Calculated properties

Q: What does r2SCAN give for gamma-sodium fluoroberyllate?
A: The electron effective mass is 0.64 m_e.

Task: estimate the r²SCAN+rVV10 shifted to the HSE06 gap result for RbMnAuS2 in Cmme.
Answer: calculated onset above band gap 0.11 eV, onset of direct absorption at 10 per μm 2.68 eV, direct absorption at 589 nm 0.00 per μm and efficiency of an ideal solar cell 0.5 μm thick by direct absorption 12.1 %

Task: estimate the r2SCAN result for GaPO4·H2O in C2/c.
Answer: electrons per atom (filled shells, P 3p) 1.1, band centre from the valence band top (filled shells, P 3p) -5.08 eV, electrons per atom (filled shells, O 2p) 5.0 and band centre from the valence band top (filled shells, O 2p) -3.26 eV

Q: What does r2SCAN give for Sm10Au3As8O10 in I4/m?
A: The states at Fermi level with spin-orbit coupling is 0.05 per eV per atom.

Q: What does r2SCAN give for Sc2CuAl3 in Pmm2?
A: The interband ε2 (3 eV) is 12 and the interband ε2 (5 eV) is 11.

Task: estimate the r2SCAN result for Ag2CuF5 in Pbam.
Answer: calculated band gap 0.00 eV

Q: What does r²SCAN+rVV10 give for Ba2SrIn2Sb4 in C2/m?
A: The bulk modulus is 34 GPa.

Task: estimate the r2SCAN result for Rb2Pb2Ge2O7 in P-3m1.
Answer: shear modulus 24.7 GPa, Young's modulus 62.0 GPa, Poisson ratio 0.25, density 5.79 g/cm³, hydrostatic bulk modulus 38.9 GPa and universal anisotropy index 1.1

Q: What does r²SCAN+U give for K6MnF12 in R-3?
A: The formation energy is -2.59 eV/atom.

Task: estimate the r2SCAN result for cerium mononitride in Fm-3m.
Answer: electrons per atom (filled shells, Ce 5d) 1.6, band centre from the Fermi level (filled shells, Ce 5d) -2.72 eV, electrons per atom (filled shells, Ce 4f) 1.0, band centre from the Fermi level (filled shells, Ce 4f) -0.96 eV, electrons per atom (filled shells, N 2p) 3.9 and band centre from the Fermi level (filled shells, N 2p) -2.86 eV

Task: estimate the HSE06 result for Ba3CuU2S9 in Cm.
Answer: calculated band gap 1.19 eV

Task: estimate the r²SCAN+rVV10 result for C16H10S2 in P-1.
Answer: electrons per atom (filled shells, C 2p) 3.1, electrons per atom (filled shells, H 1s) 0.7, band centre from the valence band top (filled shells, H 1s) -6.42 eV, electrons per atom (filled shells, S 3p) 4.1 and band centre from the valence band top (filled shells, S 3p) -3.26 eV

Task: estimate the r²SCAN+rVV10 result for Ba2LaGaTe5 in Cmc21.
Answer: electron density of states mass 0.28 m_e, effective density of conduction states at 300 K 3.6e+18 per cm³, distance to the next conduction band 0.46 eV, hole mass 0.66 m_e, hole density of states mass 0.95 m_e and effective density of valence states at 300 K 2.3e+19 per cm³

Q: What does r2SCAN give for CaAu10In in Pmmm?
A: The resistivity times mean free path along worst axis is 23.3 ×10⁻¹⁶ Ω m².

Task: estimate the r²SCAN+rVV10 result for C10H11NO2 in P21.
Answer: hole mass (along b) 21 m_e

Q: What does r2SCAN give for SrLaNi2P2 in P-3m1?
A: The bulk modulus is 96 GPa.

Task: estimate the r²SCAN+rVV10 result for InHfS2 in P3m1.
Answer: unscreened plasma energy of free electrons 4.37 eV, least unscreened plasma energy over polarisations 1.72 eV, lowest plasmon 2.13 eV, width of clear window above plasmon 0.00 eV, sunlight absorbed by an opaque piece 50 % and daylight through a 10 nm film 71 %

Q: What does HSE06 give for Rb3Ge2H4 in C2/c?
A: The calculated band gap is 0.00 eV.

Task: estimate the r²SCAN+rVV10 result for C8H5BF3IO4 in P-1.
Answer: formation energy -0.70 eV/atom

Task: estimate the r2SCAN result for AgZrTeO6 in C2/c.
Answer: electrons per atom (filled shells, Ag 4d) 9.4, band centre from the valence band top (filled shells, Ag 4d) -2.75 eV, electrons per atom (filled shells, Zr 4d) 1.7, band centre from the valence band top (filled shells, Zr 4d) -3.53 eV, electrons per atom (filled shells, Te 5s) 0.7 and band centre from the valence band top (filled shells, Te 5s) -9.61 eV

Task: estimate the r²SCAN+U+rVV10 result for RbMnRuCl6 in P312.
Answer: hole mass (in the ab plane) 7.6 m_e and hole mass (along c) 13 m_e

Q: What does HSE06 give for Sr2OI2 in Ibam?
A: The calculated least direct gap is 4.50 eV, the calculated band gap with spin-orbit coupling is 4.13 eV and the calculated least direct gap with spin-orbit coupling is 4.25 eV.

Q: What does r2SCAN give for Hf3TaRu2 in P4/mmm?
A: The states at Fermi level with spin-orbit coupling is 0.66 per eV per atom and the cohesive energy with spin-orbit coupling is 6.83 eV/atom.

Task: estimate the r2SCAN result for Hf6RhTe2 in P-62m.
Answer: mean Bader basin volume (Hf) 17.6 Å³, mean Bader basin volume (Rh) 24.4 Å³ and mean Bader basin volume (Te) 28.9 Å³

Task: estimate the r²SCAN+U result for CaVF6 in P-1.
Answer: elastic constant (C24) 14.2 GPa, elastic constant (C25) 6.5 GPa, elastic constant (C26) -0.9 GPa, elastic constant (C34) -0.3 GPa, elastic constant (C35) -0.8 GPa and elastic constant (C36) -0.7 GPa

Task: estimate the r²SCAN+U result for MnGa2TeO8 in Cmmm.
Answer: elastic constant (C11) 560 GPa, elastic constant (C12) 26.0 GPa, elastic constant (C13) 126 GPa, elastic constant (C22) 281 GPa, elastic constant (C23) 145 GPa and elastic constant (C33) 491 GPa

Task: estimate the r²SCAN+rVV10 result for BaScP in P4/nmm.
Answer: unscreened plasma energy of free electrons 1.69 eV, least unscreened plasma energy over polarisations 1.53 eV, lowest plasmon 8.88 eV, sunlight absorbed by an opaque piece 66 %, daylight through a 10 nm film 59 % and width of hyperbolic range 0.00 eV

Task: estimate the HSE06 result for Co(SO4)2 in P1.
Answer: sizes of the largest moments within atomic spheres (Co) 3.08 μB and sizes of the largest moments within atomic spheres (O) 0.49 μB

Q: What does r²SCAN shifted to the HSE06 gap give for TlPaGeO5 in C2/c?
A: The onset of direct absorption at 1 per μm is 4.36 eV, the calculated onset above band gap is 0.22 eV, the onset of direct absorption at 10 per μm is 5.43 eV, the direct absorption at 589 nm is 0.00 per μm and the efficiency of an ideal solar cell 0.5 μm thick by direct absorption is 0.0 %.

Task: estimate the r²SCAN+U result for Ni3Ti(PO4)4 in Pm.
Answer: resistivity times mean free path along worst axis 518 ×10⁻¹⁶ Ω m² and spin polarisation of current 100 %

Task: estimate the r2SCAN result for Ru2Zn6Ge in C2/m.
Answer: volume 13.8 Å³/atom

Task: estimate the r²SCAN+rVV10 result for Ag2GaAlTe4 in I-4.
Answer: field gradient's asymmetry (Te) 0.95